Calculated properties

GePb<sub>3</sub> (space group P-4m2, no. 115), under an applied pressure of 2 GPa
functional: GGA-PBEsol
volume: 34.2 Å³ per atom